sodium selenide (Na3Se4) (P1), gap: HSE06, wavelength: 193, period: 100, width: 30, height: 200; Meep, on r2SCAN+rVV10 with the gap of HSE06; wire-grid extinction ratio at 193 nm 51.9 dB; wire-grid transmittance at 193 nm 19 %
MgZrTe2I2 (P-3m1), gap: HSE06, wavelength: 193, period: 100, width: 30, height: 150; Meep, on r2SCAN+D4 with the gap of HSE06; wire-grid extinction ratio at 193 nm 37.0 dB; wire-grid transmittance at 193 nm 25 %
La3BiPd4O10 (Pm); Meep, on r2SCAN with the gap of HSE06; wire-grid extinction ratio at 193 nm 39.2 dB; wire-grid transmittance at 193 nm 26 %
Sb2O2BrF (P-1); Meep, on r2SCAN+rVV10 with the gap of HSE06; wire-grid extinction ratio at 193 nm 35.4 dB; wire-grid transmittance at 193 nm 28 %
Ge4SiO4TeSe5 (P-4), gap: G0W0, wavelength: 193, period: 100, width: 30, height: 150; Meep, on r2SCAN with the gap of G0W0@r2SCAN; wire-grid extinction ratio at 193 nm 29.2 dB; wire-grid transmittance at 193 nm 27 %
copper niobium oxide (CuNbO3) (C2/m); Meep, on r2SCAN+U with the gap of HSE06; wire-grid extinction ratio at 193 nm 34.2 dB; wire-grid transmittance at 193 nm 28 %
actinium rhodium oxide (AcRhO3) (Pnma); Meep, on r2SCAN with the gap of HSE06; wire-grid extinction ratio at 193 nm 36.4 dB; wire-grid transmittance at 193 nm 28 %
lead selenide (PbSe3) (P21/m); Meep, on r2SCAN+rVV10 with the gap of HSE06; wire-grid extinction ratio at 193 nm 13.3 dB; wire-grid transmittance at 193 nm 26 %
lanthanum magnesium nitride (La8Mg2N9) (R-3m); Meep, on r2SCAN; wire-grid extinction ratio at 193 nm 37.3 dB; wire-grid transmittance at 193 nm 26 %